DFT results

r2SCAN gives Mo2 Pt1 Rh1 (#123) an average volume per atom of 15 A^3/atom.